Calculated properties

The reaction O-WCl4* + H2O + H2O → O-WCl3(OH)* + HCl + H2O (co-reactant's ligand exchange; following O-H* + WCl5 → O-WCl4* + HCl; the grafted W is bonded to one O and one OH of the surface) on α-cristobalite SiO2(101) with 4.9 single silanols per nm² (1.63 nm² cell) was studied in HSE06-D3(BJ)//r²SCAN+rVV10 (remark: r2SCAN+rVV10 missed its lab check on barriers; a higher saddle may lie on the way; a lower path may exist; the saddle may be that of another motion), where its energy barrier measured from the adsorbed state equals 1.41 eV, its ETS relative to separated reactants equals -0.70 eV, its reverse barrier relative to an intermediate state equals 0.99 eV and its overall energy barrier including desorption (largest rise from any state to a later one) equals 2.17 eV.
Within r2SCAN, F on O's site next to interstitial H in α-SnO (P4/nmm) (charge 0, C2 but nearly C2v symmetry) is found to have an interatomic distance d_H–Sn from the defect H, averaged over 2 adjacent Sn atoms of 1.931 Å, an interatomic distance d_F–Sn from the defect F, averaged over 2 adjacent Sn atoms of 2.148 Å and a total spin magnetic moment of 0 Bohr magnetons.
Within r2SCAN, the Ti-on-Si substitutional center near the interface of SiO2 with the polar basal planes of 4H-SiC (site bound to 4 C in 4H-SiC, 1.3 Å from interface 2, where its (000-1) carbon face meets SiO2) (remark: one site in one model; includes a wider rearrangement of the stack) is found to have an effective correlation energy U for defect charge q = +1 of 1.06 eV.
a dangling bond on an As atom bonded to two Ga and one As, near the interface of Al2O3 deposited on the As-terminated GaAs(001) surface (1.2 Å into the GaAs from interface 1, the upper As-terminated (001) face of GaAs against Al2O3, total charge 0, reaction: As-H → bare As + H on a nearby anion) was studied in r2SCAN (remark: one path at one site in one model; only H's modes are counted; not checked against measurements), where its vibrational zero-point term in the forward activation barrier for ¹H equals -0.071 eV, its change in forward barrier height due to zero-point energy, deuterated equals -0.050 eV, its ZPE correction to the reverse activation energy (H) equals -0.189 eV, its ΔE_ZPE,rev (D) equals -0.134 eV, its ZPE correction to the reaction energy (H) equals 0.118 eV and its ZPE(final state) − ZPE(initial state), D isotope equals 0.083 eV.
Within DD-r²SCAN, the W–Al complex (W_Hf–Al_Hf) in ordered Hf0.5Zr0.5O2 (Pc) (chemically ordered alloy, most stable configuration at every charge state) (remark: not checked against measurements) is found to have a (+/0) defect level above the top of the valence band of 3.64 eV, a shift per unit pressure of the (+1/0) defect level measured from the valence band edge, ET − EV of 6 meV/GPa and a pressure dependence of the (+1/0) level depth below EC, d(EC − ET)/dP of 8 meV/GPa.
Within HSE06, interstitial Mo in 4H-SiC (P63mc) (4H polytype, charge +3, spin 3/2, about C3v symmetry, nucleus: Mo with 6 C at 2.11 to 2.32 Å and 6 Si at 2.27 to 2.56 Å, part of the defect and with the most spin) (remark: transition-metal guests' couplings missed their lab check; the ground state is unsure; the orbital term is left out, and may be large) is found to have an A_iso(⁹⁵Mo) of 50.1 MHz and a molybdenum-95 axial hyperfine coupling b (A∥ = a + 2b) of -1.78 MHz.
Ni(CH2CHCH2)2* dissociation to Ni(CH2CHCH2)* and CH2CHCH2* on Ni–Si-terminated NiSi(111) with an adlayer of 7.8 Ni atoms nm⁻² (supercell area of 1.16 nm²) was studied in harmonic transition-state theory on RPBE//rev-vdW-DF2 (remark: an adsorbed state may be short-lived; the barrier may be far too high, as the path may not begin at the reactant's lowest pose; may be too fast, as any rise to the separated fragments isn't counted), where its log10(k1/s⁻¹), forward step, T = 200 °C equals 7.4, its log10(k1/s⁻¹), forward step, T = 300 °C equals 8.3 and its log10(k1/s⁻¹), forward step, T = 400 °C equals 9.0.
*RuF5 → *RuF4 + *F on Ru(0001) predosed with zinc to 15.7 atoms nm⁻² (supercell area of 1.02 nm²) was studied in harmonic transition-state theory on RPBE//rev-vdW-DF2 (remark: may be too fast, as any rise to the separated fragments isn't counted), where its log10 of the reactive sticking coefficient at 300 °C equals 0.0.